Computed values

Crystal	Space group	System	Functional	Remark	Density of states within about 0.4 eV of the Fermi level [states/eV per atom]
trigonal Ti2SSe2Te	P-3m1	phosphorus-on-selenium substitution (site 1 of 2), 25% P-doped	DFT-r2SCAN	doubtful	0.529
orthorhombic VWN2	Imm2	-	DFT-PBEsol	-	0.480
δ-Pd2Al3	-	cadmium-on-aluminum substitution (6-fold site), on 1 of 18 sublattice sites	DFT-r2SCAN	-	0.246
tetragonal RuPd2NiGe2	P-4m2	neutral germanium vacancy defect, 24-atom supercell	DFT-PBE	-	0.705
AlMo3C2N2	P-3m1	O substituting for N, 25% O	LAK	-	0.243
monoclinic ZrTiSe3Te	Pm	neutral selenium vacancy defect (site 2 of 3), 24-atom supercell	DFT (LDA)	-	0.407
trigonal Hf2TiCN2	P3m1	fluorine-on-carbon substitution, on 1 of 4 sublattice sites	MS2	-	0.331
SrCu4As2	R-3m	S substituting for As, 1 in 8	DFT-PBE	-	0.234